Q: What does r2SCAN meta-GGA give for a H–Hf defect pair (H_i–Hf_Al) in alpha-Al2O3 (ground-state configuration in each charge state) (remark: not checked against measurements)?
A: The minimum principal component of the elastic dipole tensor for q = 0 (positive = expansive) is 12.3 eV, the intermediate eigenvalue of the elastic dipole tensor in charge state 0 (positive for lattice expansion) is 24.5 eV and the elastic dipole tensor, max. principal value (q = 0, > 0 for expansion) is 24.5 eV.

Q: What does binary-encounter-Bethe (BEB) theory on G0W0 levels//ωB97X-D3(BJ) give for gaseous AlCpMe2 (name: (cyclopentadienyl)dimethylaluminium) (remark: not checked against measurements)?
A: The electron ionization (EI) cross-section peak energy is 68 eV.

Task: estimate the HSE06 on r2SCAN+rVV10 geometries result for a free-standing Hf0.5Zr0.5O2 slab (parent phase: polar orthorhombic Pca21, orientation: (011), cation layers: 8) (polar axis c, Hf and Zr in alternating planes, -3% biaxial strain, 1 × (OH⁻ on the positive face and H⁺ on the negative face) per 35 Å² cell) (remark: not checked against measurements; it may have no barrier to the lower form; only metastable).
Answer: surface energy (mean of both faces, relative to the equally strained crystal and free H2O at 0 K) 1.02 J m⁻² and film energy relative to the unstrained bulk monoclinic (P21/c) phase and free H2O molecules at 0 K 423.6 meV per cation

Task: estimate the r2SCAN-D4/SMD//B3LYP-D4 result for hydrolytic cleavage of the silicon–nitrogen bond of the SiCN model compound Si(OH)3-N(CH3)SiH3 facilitated by aqueous H3PO4 (with 3 extra explicit water molecules and 1 M etchant, via an associative route) (remark: this method missed its lab check).
Answer: ΔG(separated reactants → reactant complex) at 25 °C 5.0 kJ mol⁻¹, Gibbs energy of activation Δ‡G for TS1 measured from the isolated reactants (formation of the Si-O bond, 25 °C) 27.2 kJ mol⁻¹, G(first intermediate, adduct) − G(separated reactants) at 25 °C 14.6 kJ mol⁻¹, Gibbs free energy of the second intermediate (adduct) relative to the separated reactants at 25 °C 16.6 kJ mol⁻¹ and Gibbs energy ΔG of the post-reactive complex relative to the reactants at infinite separation (25 °C) -59.5 kJ mol⁻¹

Task: estimate the r2SCAN ΔSCF result for an In atom (neighbours O at 2.05, 2.05, 2.14, 2.27 and 2.50 Å; nearest metal Ga at 3.12 Å; 2.28 Å from the defect) at an O vacancy (charge +2; the missing O was bonded to 2 In, 1 Ga and 1 Zn; nearest metals In at 2.3 Å, In at 2.6 Å, Zn at 2.7 Å, Ga at 2.7 Å and In at 3.4 Å) in amorphous In-Ga-Zn oxide (In:Ga:Zn = 2:3:1) (remark: not checked against measurements; a learned potential made the glass; without the cell's charged background, about 0.2 eV higher per unit of positive charge).
Answer: In 3d binding energy relative to the average for indium in the defect-free film 0.95 eV

Task: estimate the transition-state theory on RPBE with r2SCAN+rVV10's prefactor result for a single Cr atom adsorbed on Nb(110) (remark: the same calculation in r2SCAN+rVV10 missed its lab check on barriers).
Answer: surface-diffusion hop rate per path, lowest-barrier direction, 25 °C 3.4e+08 s⁻¹, surface-diffusion hop rate per path, lowest-barrier direction, 100 °C 1.9e+09 s⁻¹, surface-diffusion hop rate per path, lowest-barrier direction, 250 °C 1.3e+10 s⁻¹ and surface-diffusion hop rate per path, lowest-barrier direction, 400 °C 3.9e+10 s⁻¹

Task: estimate the r2SCAN+rVV10 result for a shorted capacitor of polar (Pca21) Hf0.5Zr0.5O2 (111) between Ir(111) electrodes (6 cation planes thick, ordered alloy, fcc Ir strained to fit the film, abrupt single-domain model, polarization counted from cubic fluorite, with 1/2 O removed and 1/2 F added for each outermost cation at its top interface, polarized away from the top interface, at the interface that the polarization points toward) (remark: not checked against measurements).
Answer: d_int (last cation plane of the film to first plane of the electrode) 2.76 angstrom, buckling Δz of the first electrode plane 0.15 angstrom, Bader charge per unit area of the electrode half nearer the interface -1.44 e/nm², mean Bader charge on the outermost oxygen atoms of the film -1.24 e and height of the film's outermost O atom relative to its last cation plane 0.77 angstrom

Q: What does PBEsol ΔSCF on r2SCAN+rVV10 geometries give for a Ti atom (bonded to 4 I, and to 2 Si and 2 Ti of the surface) of intact adsorbed TiI4 on bare C54-phase TiSi2(001) (adsorbate coverage of 0.64 per nm²) (remark: its lab check passed, but had no case like this; the thin slab distorts; the surface is metastable, as it has a lower form; partly dissociated, with a bond stretched by over 18%; less sure for a transition metal in a compound)?
A: The Ti 2p3/2 CLS relative to the substrate component is 0.91 eV.

Q: What does ωB97M-V//ωB97X-D3(BJ) give for the gas-phase dissociation W(CO)4(py)⁺ → W(CO)4 + pyridine⁺ (py: pyridine) (remark: not checked against measurements; far from the other functionals)?
A: The dissociation energy at 0 K is 4.10 eV.

Task: estimate the LAK on r2SCAN geometries result for 4H-SiC (P63mc) with N on 0.781% of the Si sites (3.8×10²⁰ cm⁻³) (periodic array of neutral dopants, site beside 4 C (quasi-cubic), at the undoped r2SCAN lattice, site symmetry m, no spin-orbit coupling) (remark: not checked against measurements; another form is close in energy, and other methods may prefer it; other states lie between the host-like edges).
Answer: calculated doping-induced change in the separation of the host-like conduction and valence band edges 0.006 eV

Q: What does r2SCAN+rVV10 give for polar Pca2₁ ZrO2 containing Ga on 6.25% of cation sites together with compensating O-site vacancies on 1.56% of O sites (εxx = εyy = -3% referred to the polar phase's (001) plane, this phase's own lowest-energy orientation, one SQS realization, Zr30Ga2O63)?
A: The CN_eff(Ga) is 5.1, the average bond distance of Ga to its bonded neighbors is 1.962 angstrom, the CN_eff(Zr) is 6.6, the average bond distance of Zr to its bonded neighbors is 2.131 angstrom, the CN_eff(O) is 3.3 and the average bond distance of O to its bonded neighbors is 2.120 angstrom.

Task: estimate the r2SCAN meta-GGA result for an O atom (bonded to 1 Ga and 3 Zn at 1.86 to 2.12 Å) in amorphous ternary oxide containing gallium and zinc in a mole ratio of 1 to 2 (pristine, quenched model 3) (remark: such values missed their lab check; a learned potential made the glass).
Answer: NQCC C_Q for ¹⁷O 2.96 MHz and η (EFG) 0.74

Task: estimate the RPBE//r2SCAN+rVV10 result for the ligand transfer F* + Hhfac → hfac* + HF, which hands hfac to a top Ca atom (originally bonded to 7 F) on CaF2 (111) surface (in-plane supercell area: 1.52 nm2) (remark: r2SCAN+rVV10 missed its lab check on barriers; a higher saddle may lie on the way; a lower path may exist; no saddle was found).
Answer: overall energy barrier, desorption included (largest energy rise from any state to any later state) 1.06 eV

Task: estimate the RPBE//rev-vdW-DF2 result for SiH2Cl2 adsorbed on Si-terminated CoSi2(111) precovered with 2.7 Me-amd per nm² (1.49 nm² cell, Me-amd: N,N'-dimethylacetamidinate) (remark: the same calculation in rev-vdW-DF2 missed its lab check on clean surfaces; the layer has a lower arrangement that the search missed; the clean surface's cell may differ in width).
Answer: E_ads − E_ads(clean surface), positive if weaker 0.19 eV

Task: estimate the r2SCAN on r2SCAN+rVV10 geometries result for a surface Ni atom (bonded to 4 Si, and to O of the adsorbate; 0.2 Å above the adsorbate-free surface's top heavy atom) beside intact adsorbed Ti(OiPr)4 on clean (010)-oriented NiSi surface (Pnma convention, b shorter than a and c) (adsorbate coverage of 0.44 per nm²) (remark: the thin slab distorts; the surface is metastable, as it has a lower form; partly dissociated, with a bond stretched by over 18%).
Answer: ground-state QTAIM charge of Ni -0.31 e and atoms-in-molecules (AIM) charge on Ni with the core vacancy present and its charge counted 0.04 e

Task: estimate the r2SCAN on PBEsol geometries result for randomly placed Co atoms on Ni sites in NiSi2 (Fm-3m) (2.9 per 100 lattice sites, or 9% of the Ni sites).
Answer: rough proportion of the projected density of states (PDOS) at the Fermi energy due to nickel 60 %, rough proportion of the projected density of states (PDOS) at the Fermi energy due to silicon 34 % and rough proportion of the projected density of states (PDOS) at the Fermi energy due to cobalt 6 %